Simulation summary

| Formula | Case | Method | Remark | Result |
|---|---|---|---|---|
| rearranged bare m-HfO2 (001) | one impact of a neutral 25 eV Ar atom, incident along the normal, on a line that passes 1.65 Å from O 0.1 Å below the top and 1.17 Å from O 1.7 Å below the top, slab at 0 K | r2SCAN molecular dynamics | the total energy wasn't well conserved; one trajectory, not a mean | end-of-run kinetic energy of the non-escaping atoms at t = 302 fs 9.45 eV; end-of-run PE gain (after 302 fs) 10.00 eV; energy dissipated by the damping representing the surrounding solid by the end of the 302 fs run 3.93 eV |
| Cl-exchanged α-quartz SiO2(0001) (9.7 geminal silanols per nm², 9.7 OH→Cl exchanges per nm²) | one impact of a neutral 50 eV Ar atom, incident along the normal, aimed at a point 0.1 Å from the highest Si atom, on a line that passes 1.31 Å from Cl 1.5 Å above the top and 0.10 Å from Si at the top, slab at 0 K | r2SCAN molecular dynamics | one trajectory, not a mean | end-of-run kinetic energy of the non-escaping atoms at t = 538 fs 5.94 eV; end-of-run PE gain (after 538 fs) 15.09 eV; energy dissipated by the damping representing the surrounding solid by the end of the 538 fs run 23.05 eV |
| rearranged a-Si3N4 + F + NH system | one impact of a neutral 25 eV He atom, incident along the normal, aimed at a point 0.1 Å from the highest Si atom, on a line that passes 0.69 Å from F 0.6 Å above the top and 0.10 Å from Si 0.8 Å below the top, slab at 0 K | r2SCAN molecular dynamics | one trajectory, not a mean; a learned potential made the glass | end-of-run kinetic energy of the non-escaping atoms at t = 253 fs 4.63 eV; end-of-run PE gain (after 253 fs) 5.83 eV; energy dissipated by the damping representing the surrounding solid by the end of the 253 fs run 3.89 eV |